[PET-OMAD-S (machine-learned potential)] Br4CsInK2 (I4/mmm) (remark: doubtful: the cell and its end members may not have kept one structure): energy of mixing ΔE_mix (reference states: K3InBr4 and Cs3InBr4, both in space group I4/mmm) = 15.39 meV/atom